DFT results

## triclinic In₄Sn₃O₁₂ in P1, no. 1, point defect Hᵢ, in the growth that favours it most
r2SCAN with HSE06 band edges results
defect formation energy of the +1 charge state for EF at the valence band edge: -2.04 eV
defect formation energy of the 0 charge state for EF at the valence band edge: 0.69 eV

## orthorhombic CdZnS₂ in Pna2₁, no. 33, point defect V_Cd, in the growth that favours it most
r2SCAN with HSE06 band edges results
remark: further charges may be stable
defect formation energy of the +4 charge state for EF at the valence band edge: 1.35 eV
defect formation energy of the +2 charge state for EF at the valence band edge: 1.17 eV
defect formation energy of the +1 charge state for EF at the valence band edge: 2.07 eV
defect formation energy of the 0 charge state for EF at the valence band edge: 2.59 eV
defect formation energy of the -1 charge state for EF at the valence band edge: 3.27 eV
defect formation energy of the -2 charge state for EF at the valence band edge: 4.47 eV

## tetragonal Ba₂ZrS₄ in I4/mmm, no. 139, point defect Nb_Zr, in the growth that favours it most
r2SCAN+rVV10 with HSE06 band edges results
remark: further charges may be stable; The perfect crystal gains by a distortion that a defect or a carrier set off in another calculation, so it is probably unstable at 0 K, and these numbers are for the undistorted form
defect formation energy of the +1 charge state for EF at the valence band edge: -0.90 eV
defect formation energy of the 0 charge state for EF at the valence band edge: 0.09 eV
defect formation energy of the -1 charge state for EF at the valence band edge: 2.18 eV

## monoclinic SrGaTaO₅ in C2/c, no. 15, point defect Li_Sr, in the growth that favours it most
r2SCAN with HSE06 band edges results
defect formation energy of the +2 charge state for EF at the valence band edge: 1.77 eV
defect formation energy of the 0 charge state for EF at the valence band edge: 2.67 eV
defect formation energy of the -1 charge state for EF at the valence band edge: 3.88 eV